First-principles data

compound, space group, case, theory, remark, result
monoclinic CrTa2Te6, C2/m, -, GGA-PBEsol, doubtful: it includes the strain energy of another functional's geometry, formation energy -0.33 eV/atom
Ni4AuSn, C2/m, -, GGA-PBEsol, -, density 11.80 g/cm³; mean distance to the nearest neighbour 2.567 Å; lattice constant a 8.289 Å; lattice constant b 3.587 Å; lattice constant c 5.495 Å; β of the conventional cell 108.6 °
hexagonal Ga2Cu2ZrHf, P-6m2, -0.5% [0001] uniaxial strain, HSE, -, volume 16.5 Å³/atom
orthorhombic CuNi6Ti5, Immm, -, HSE, -, volume 13.0 Å³/atom